decomposition of surface-bound N2H4 to surface-bound NH2NH and H on Mo(110) with 3.6 coadsorbed Br atoms per nm², in-plane cell area 1.12 nm² / rev-vdW-DF2 (remark: this method missed its lab check on clean surfaces' barriers; any barrier to entering the layer is left out) / Ea,app (from the gas-phase reactant): -1.12 eV
a single Ir adatom on Rh(100) / transition-state theory on PBEsol with r2SCAN+rVV10's prefactor (remark: the same calculation in r2SCAN+rVV10 missed its lab check on barriers; functionals disagree on its spin; the prefactor is assumed, and may be tenfold off) / single-path rate of place exchange between adatom and surface atom at 25 °C: 2e-05 s⁻¹ / single-path rate of place exchange between adatom and surface atom at 100 °C: 0.053 s⁻¹ / single-path rate of place exchange between adatom and surface atom at 250 °C: 420 s⁻¹ / single-path rate of place exchange between adatom and surface atom at 400 °C: 62000 s⁻¹
gas-phase reaction Si(OMe)3(OEt) → Si(OMe)3 + OEt / CCSD(T)//PBE0-D3(BJ) (remark: not checked against measurements) / bond dissociation energy at 298 K (as an enthalpy): 527.9 kJ mol⁻¹
aqueous-phase ligand substitution [Zn(H2O)6]²⁺ + CH3S⁻ → [Zn(CH3S)(H2O)4]⁺ + 2 H2O, ligand, in any protonation state: methanethiolate / r2SCAN-D4/SMD//B3LYP-D4 with no outer waters (remark: the same calculation in ωB97M-V/SMD missed its lab check; the method's mean absolute error on like measurements is 8.8 log units) / binding constant expressed as log10 K at 25 °C: 16.0
non-crystalline In–Ga–Zn oxide with [In]:[Ga]:[Zn] = 1:3:2, O atom (bonded to 1 In, 1 Ga and 2 Zn; to 1 Ga and 2 Zn without the defect; 3.69 Å from the defect) at an O vacancy holding one H (charge -1; as H on metal; the missing O was bonded to 2 Ga and 1 Zn; nearest metals Zn at 1.9 Å, Ga at 2.0 Å, Ga at 2.7 Å, Ga at 3.2 Å and In at 3.4 Å) / LAK on r2SCAN geometries (remark: such values missed their lab check; a learned potential made the glass; metals trap two of the electrons, and in HSE06 such forms are almost never as stable as charge +1) / ¹⁷O quadrupolar coupling constant C_Q: 1.98 MHz
methylated amorphous SiO2 with 2.8 × 10¹⁴ Si-CH3/cm² and 1.4 × 10¹⁴ OH/cm² (SiOCH model), reaction [CH2O3S]H* + RuO4 → [CH2O3S]ORuO2(OH)* at a full inhibitor layer of methanesulfonic acid (bound by MeSO3H + OH* → CH3SO3* + H2O; 0.7 per nm²), 1.45 nm² slab cell, gas phase at 10 Pa / transition-state theory on rev-vdW-DF2//r2SCAN+rVV10 (remark: not checked against measurements; an unconfirmed saddle; one patch of a glass that a learned potential made; the slab may have a lower form; with estimated vibrations) / log10 of the net turnover frequency in s⁻¹ at 150 °C, neglecting competing reactions: -13.1 / log10 of the net turnover frequency in s⁻¹ at 250 °C, neglecting competing reactions: -10.6 / log10 of the net turnover frequency in s⁻¹ at 350 °C, neglecting competing reactions: -9.3
5-layer stack of BN in Ab Bc Ca Bc Ab stacking, site letters run upward through the stack, cations lowercase and anions uppercase / HSE06 on r2SCAN+rVV10 geometries (remark: not checked against measurements) / calculated E_gap: 5.49 eV
reaction SiOCH(CH3)2* → CH3CH(CH3)O* + Si* on Si-terminated C49-TiSi2(021) (axes a < c < b) / r2SCAN+rVV10//rev-vdW-DF2 (remark: the same calculation in rev-vdW-DF2 missed its lab check) / barrier height from the adsorbed reactant to the transition state: 1.00 eV
SiMe3(NMe2) adsorbed on bare AlN(10-10), coverage 1.08 per nm², reacted: split into SiC4H12N (on Al and N) and CH3 (on Al), 1 Si-C bond opened / RPBE-D3//r2SCAN+rVV10 (remark: not checked against measurements; other products may be lower) / E_ads for reactive adsorption from the gas phase (negative if exothermic): -3.50 eV
clean Si0.5Ge0.5(001)-2×1, reaction BH3(g) → BH2* + H* (dissociative adsorption) at the two atoms of one dimer (bare Si and bare Si), 2.46 nm² cell / RPBE//r2SCAN+rVV10 (remark: not checked against measurements; one random arrangement of the alloy) / E_ads before reaction (negative = bound): -1.59 eV / reaction energy from separated reactants to product: -1.53 eV
rhombohedral perovskite lanthanum aluminium oxide, Ru on the Al site (RuAl) / r2SCAN with HSE06 band edges (remark: less sure for a partly filled d or f shell; r2SCAN misplaces the host's 4f levels; the host's gap may be too narrow) / double donor level (2+/+) above Ev: 2.15 eV / double donor level (2+/+) below Ec: 3.17 eV / donor level (+/0) above Ev: 2.75 eV / donor level (+/0) below Ec: 2.57 eV / acceptor level (0/−) above Ev: 3.42 eV / acceptor level (0/−) below Ec: 1.90 eV
amorphous In-Ga-Zn oxide (In:Ga:Zn = 2:1:2), In atom (bonded to 6 O; 3.84 Å from the defect) at an O vacancy (charge 0; the missing O was bonded to 3 In; nearest metals In at 1.8 Å, In at 1.9 Å, In at 2.5 Å, In at 3.2 Å and Zn at 3.5 Å) / r2SCAN (remark: not checked against measurements; a learned potential made the glass; with the core hole its sign may differ) / initial-state In 1s binding energy relative to the average for indium in the defect-free film: -0.03 eV / initial-state contribution to the In 1s binding energy shift, referenced to the same atom with no defect present: 0.15 eV
C2H4_ad on N-term. ε-TaN(10-11) / detailed balance with unit sticking on optB88-vdW//rev-vdW-DF2 (remark: the same calculation in rev-vdW-DF2 missed its lab check on binding energies) / log10 of the desorption rate constant in s⁻¹ at 200 °C: -4.8 / log10 of the desorption rate constant in s⁻¹ at 300 °C: -1.1 / log10 of the desorption rate constant in s⁻¹ at 400 °C: 1.5
elementary step CH2NH* → CH2N* + H* on the Si-terminated (011) surface of MnP-type RhSi (axes b < a < c) / optB88-vdW//rev-vdW-DF2 (remark: not checked against measurements) / ΔE_rxn (species adsorbed separately): 0.25 eV
the gas-phase reaction SnCl3(NHEt) → SnCl3(NH2) + C2H4 / r2SCAN-D4//PBE0-D3(BJ) (remark: not checked against measurements) / molar enthalpy of reaction, Δ_rH_m, at 298 K: 73.9 kJ mol⁻¹
α-quartz GeO2 (space group P3121), interstitial Cu / HSE06 (remark: a lower state may be missing; a less sure level; less sure for a partly filled d or f shell; the host's gap may be too narrow; this method missed its lab check) / double donor level (2+/+) above Ev: 2.11 eV / double donor level (2+/+) below Ec: 3.74 eV